Calculated properties

Task: estimate the r2SCAN+rVV10 result for CoPt3Bi8 (P2/m).
Answer: DOS at EF 0.32 per eV per atom

Task: estimate the DFT-r2SCAN result for BaMgRuIn2 (P4/mmm).
Answer: DOS at EF 0.41 per eV per atom

Q: What does r2SCAN+U give for FePuF6 (P-1)?
A: The magnitude of the Fe spin magnetic moment with spin-orbit coupling is 3.66 Bohr magnetons, the magnitude of the Pu spin magnetic moment with spin-orbit coupling is 3.59 Bohr magnetons and the net spin magnetic moment including spin–orbit interaction is 0.15 μB per formula unit.

Task: estimate the DFT-HSE06 result for W2O3I4 (P2/m).
Answer: largest absolute integrated magnetization in any W atomic sphere 0.40 Bohr magnetons

Q: What does r2SCAN shifted to the HSE06 gap give for Rb2(O2)(OH) (Fmmm)?
A: The calculated absorption edge offset above Eg is 0.21 eV, the photon energy hν at the 10 per micron onset of direct absorption is 3.73 eV, the direct optical absorption coefficient α at λ = 589 nm is 0.00 per μm and the photovoltaic efficiency limit of a 0.5 μm film from direct optical transitions is 3.4 %.

Task: estimate the r2SCAN+rVV10 result for C13H10BrN3O (P-1).
Answer: energy above the convex hull 238 meV atom⁻¹, cohesive energy Ec 5.17 eV atom⁻¹ and density 1.80 g/cm³

Q: What does r2SCAN+rVV10 shifted to the HSE06 gap give for cesium silver antimony chloride double perovskite?
A: The direct optical absorption coefficient α at λ = 589 nm is 0.00 per μm and the photovoltaic efficiency limit of a 0.5 μm film from direct optical transitions is 1.5 %.

Task: estimate the DFT-r2SCAN result for ScHfRhGa (P4mm).
Answer: wavelength at the reflectance minimum 390 nm and dip reflectivity R_dip 44 %

Q: What does r2SCAN with spin–orbit coupling give for Sr2MnPt7P3 (I-4m2)?
A: The magnetocrystalline anisotropy energy per unit volume is -1.64 MJ/m³, the MAE is -2.3 meV per magnetic atom and the spin magnetization is 0.24 T.

Q: What does r2SCAN+U give for KU3O9 (Cmmm)?
A: The 2p orbital population per O atom (occupied states) is 4.5 and the centre of gravity of the occupied O 2p states with respect to the top of the valence band is -2.91 eV.

Task: estimate the DFT-r2SCAN result for Sc3HfZn8 (P3m1).
Answer: ⟨V_Bader⟩(Sc) 12.3 Å^3, ⟨V_Bader⟩(Hf) 18.1 Å^3 and ⟨V_Bader⟩(Zn) 17.7 Å^3

Task: estimate the DFT-r2SCAN result for Zr2Pt2GaBi (I-42d).
Answer: atomic volume 21.4 Å^3/atom